DFT results

At the DFT-PBEsol level, the Rh2O3(II)-type In2O3 (010) surface (8.3 Å slab) shows an EA of 6.01 eV. Measurements on In2O3 (Ia-3) find an electron affinity of 4.5 eV. At the SCAN+rVV10 level, a neutral missing N atom (next to 1 Al, 3 Sc and 2 Y) in YSc3Al2N6 (space group C2/m) (supercell size: 36 atoms, reference: pure elements) (remark: doubtful: it includes the strain energy of another functional's geometry) shows a ΔE_f of 4.14 eV. At the r²SCAN+D3(BJ) level, a sheet of MgSn4ZnO6 (space group Cm) (2 layers) shows a calculated E_g^dir of 1.738 eV. According to DFT-HSE06, a neutral native Fe interstitial in CaFeOSe (space group Pnma) (supercell size: 32 atoms, reference: pure elements) (remark: doubtful: it includes the strain energy of another functional's geometry) has a ΔE_f of 5.10 eV. At the DFT-r2SCAN level, a neutral missing Hg atom in SrHgSn (space group Cmc21) (cell size N_atoms = 24) shows a DOS near E_F (about ±0.4 eV) of 0.319 states/eV per atom. At the r²SCAN+SOC level, the Nb6PtGa (100) surface (space group I4/mmm) (11.9 Å slab) shows an E_vac − E_F of 4.61 eV. At the DFT-HSE06 level, a neutral missing In atom (site 2 of 4) in In7GaP4As4 (space group Pmm2) (supercell size: 32 atoms, reference: pure elements) (remark: doubtful: it includes the strain energy of another functional's geometry) shows a ΔE_f of 4.89 eV. According to DFT-HSE06, the Pb4SSeTe2 (010) surface (space group Cm) (8.8 Å slab) has a calculated E_g^dir of 1.444 eV. At the DFT-PBEsol level, Pt3CuAl6 (space group P3m1) shows an enthalpy of formation of -0.80 eV per atom. According to rVV10, PdV2Te6 (space group C2/m) has a calculated electronic band gap of 0.00 eV. According to rMS-RPBEl, a La dopant on a Ba site (18-fold site) in Ba3Ga5 (space group P63/mmc) (1 out of 12) (remark: doubtful: it includes the strain energy of another functional's geometry) has an energy of substitution of 0.49 eV. According to DFT-HSE06, the (010) surface of YSeO3F (space group P21/m) (10.5 Å film) has an EA of 2.12 eV. At the DFT-r2SCAN level, a Sn dopant on an In site in Nb3In (space group P4/mmm) (1 out of 8) shows an energy of substitution of -0.24 eV. According to DFT-PBEsol, LaAg2Zn (space group R-3m) has a DOS near E_F (about ±0.2 eV) of 0.701 states/eV per atom and an average Fermi velocity of 4.814 10⁵ m/s. At the DFT (LDA) level, a neutral missing Cs atom in Cs2ZrO3 (space group Cmcm) (cell size N_atoms = 36) shows a total magnetization of the cell of 0.997 μ_B and a largest on-site spin moment of 0.072 μ_B. At the rev-vdW-DF2 level, a sheet of HfSeTe (space group P21/m) (1 layer) shows an E_vac − E_F of 4.98 eV.